{"compound": "TiGeTe₄", "space_group": "P2₁2₁2", "method": "r²SCAN", "cell volume per atom [A^3/atom]": 28.7}